Computed values

We ran HSE06 on r2SCAN+rVV10 geometries on a 5-layer stack of MoS2 in AbA BcB AbA CaC AbA stacking (sites lettered from the bottom, anions in capitals) (remark: not checked against measurements) and found that its CBM energy at the K point referenced to the top-surface vacuum level is -4.268 eV, its layer-resolved CBM weight (layer 1, numbered bottom to top) is 0.00 %, its layer-resolved CBM weight (layer 2, numbered bottom to top) is 0.00 %, its layer-resolved CBM weight (layer 3, numbered bottom to top) is 0.00 %, its layer-resolved CBM weight (layer 4, numbered bottom to top) is 100 % and its layer-resolved CBM weight (layer 5, numbered bottom to top) is 0.00 %.